DFT results

compound, space group, case, method, remark, result
BaLa8Ir4(110) surface, C2/m, 12.3-Å-thick slab, N12, -, density of electronic states g(E) within roughly 0.2 eV on either side of the Fermi level 0.936 states/eV per atom
InAl5P5Sb, Cm, -, DFT-r2SCAN, -, a 13.27 Å; b 3.997 Å; c 11.32 Å
NaLi2Ba3SbBi2, Amm2, -, DFT-PBEsol, -, polycrystalline longitudinal sound velocity 3.086 km/s; polycrystalline shear wave velocity 1.805 km/s; Debye temperature derived from elastic moduli 185.3 K
Au2GeBi2, P-1, "(110) surface, 7.7 Å film", DFT-PBEsol, -, work function φ 4.0 eV
NiBi2F8, -, "neutral Bi-site vacancy (VBi) in a sheet, 33-atom host supercell", DFT-r2SCAN, -, net spin magnetization integrated over the cell 7 μB; maximum local spin moment 1.946 μB
Mn2GeSe4(101) surface, I-42m, 10.1-Å-thick slab, DFT-HSE06, not the ground state, magnetization M 1.4 Bohr magnetons per atom
TaNb2Mn3, P4/mmm, -, PBEsol+DMFT, -, largest long-lived d-shell local moment in the paramagnetic state 0.127 μB; max. instantaneous d moment 1.837 μB; m*/m_band 1.233
Y5IrZn4, P4/mmm, -, SevenNet-l3i5 (machine-learned potential), -, lowest optical-branch frequency at the BZ center (negative for an imaginary mode) 38.32 1/cm
Pd2NiTe4(001) surface, C2/m, 11.6-Å-thick slab, DFT-PBEsol, -, density of electronic states g(E) within roughly 0.2 eV on either side of the Fermi level 0.647 states/eV per atom
MgPb4S2Se3, R3m, -, DFT-PBEsol, without LO-TO splitting, top zone-centre optical mode 253 1/cm
Nb6PdGa, Pm-3, "neutral Pd-on-Ga antisite, 32-atom cell", DFT-PBEsol, -, density of electronic states g(E) within roughly 0.4 eV on either side of the Fermi level 1.107 states/eV per atom
Rb2Co2NiS4(110) surface, Fmmm, 9.8-Å-thick slab, vdW-DF2, -, valence band maximum below the vacuum level 4.0 eV